Calculated properties

LaYNi4Ga2 (P-6m2, #187), (0001) in-plane biaxial strain of +1.2% by hybrid DFT (HSE06) -> theoretical VBM–CBM gap 0.0 eV
Sr6N2BiAs (Fm-3m, #225) by DFT-PBEsol -> theoretical VBM–CBM gap 0.3 eV
rutile molybdenum dioxide (P42/mnm, #136) by DFT (LDA) -> maximum local spin moment 0.000 Bohr magnetons
SiO2 (P212121), +0.5% biaxial strain in the (001) plane by hybrid DFT (HSE06) -> theoretical VBM–CBM gap 7.4 eV [measured: unstrained SiO2 (quartz, P3121): band gap = 9.0 eV (approximate)]